We ran DFT-PBE on a neutral vacant Ni site in CoNiSi$_4$ [R-3m] (supercell size: 24 atoms) and found that its average outward displacement of the defect's nearest neighbors is -0.069 Å and its max. displacement of host atoms is 0.090 Å.